Calculations on the electron-induced dipolar dissociation of gaseous MoO<sub>2</sub>HCl into Cl⁻ and rearranged MoO<sub>2</sub>H⁺ with B2GP-PLYP-D3(BJ)//ωB97X-D3(BJ) (remark: not checked against measurements) yield a thermochemical reaction threshold ΔE(0 K) of 9.31 eV.
With LDA on rescaled PBEsol geometries, we obtain for the [1-11] step on the (110) surface of Mo (molybdenum) (space group Im-3m) (single-layer height, without reconstruction) (remark: the same calculation in r2SCAN+rVV10 missed its lab check) a step formation energy β per unit length extrapolated to infinite terrace width from 6.4–14.0 Å wide terraces of 167.6 meV/Å.